Simulation summary

With DFT-HSE06, we obtain for Br substituting for Cl in VH4O2Cl2 (C2/m) (1 in 10) (remark: not the ground state; doubtful: it relaxed to a cell whose proportions differ from the given one's by over 8%) a calculated widest band gap in the vicinity of the Fermi level of 3.752 eV, a calculated E_LUMO − E_HOMO of 3.752 eV, a net spin magnetic moment per cell of 15 Bohr magnetons and a highest spin magnetic moment among all atomic sites of 2.437 Bohr magnetons.

Calculations on the MoPt5Cu4(110) surface (P4/mmm, #123) (7.8 Å film) with HSEsol yield a density of electronic states g(E) within roughly 0.2 eV on either side of the Fermi level of 0.401 states/eV per atom.